First-principles data

Hg2Zn3S2Te3 (space group Imm2) by optB88-vdW -> E_f -0.42 eV atom⁻¹
rhombohedral Pd2Si (space group R-3m) by MS1 -> E_f -0.61 eV atom⁻¹ [measured: Pd2Si (P-62m): formation enthalpy = -240 kJ/mol (298 K)]
tetragonal GaY6Mg2Si3 (space group I4mm) by PBEsol -> E_f -0.43 eV atom⁻¹
orthorhombic NiIr (space group Pmmn) by MACE-MPA-0 (machine-learned potential) -> E_f 0.01 eV atom⁻¹
tetragonal ZrTaTi2N4 (space group I4/mmm) by PBEsol -> E_f -1.69 eV atom⁻¹
monoclinic CaSr3Sb4N4 (space group Cm) by optB86b-vdW (remark: doubtful: it includes the strain energy of another functional's geometry) -> E_f -0.62 eV atom⁻¹
orthorhombic PdNi2Ti3Ge3 (space group Amm2) by PET-OMat-S (machine-learned potential) -> E_f -0.65 eV atom⁻¹
LiSO3F (space group C2/m) by r2SCAN+D3(BJ) -> E_f -1.97 eV atom⁻¹
Ca3Al4Zn2 (space group P-62m) by PBEsol+SOC (remark: doubtful: it includes the strain energy of another functional's geometry) -> E_f -0.26 eV atom⁻¹
orthorhombic Mo2Ta (space group Cmme) by PBEsol -> E_f -0.05 eV atom⁻¹
hexagonal Re3N (space group P-6m2) by r2SCAN+SOC -> E_f -0.07 eV atom⁻¹
triclinic ReCaBr5Cl (space group P1) by r²SCAN (remark: not the ground state; doubtful: it includes the strain energy of another functional's geometry) -> E_f -1.33 eV atom⁻¹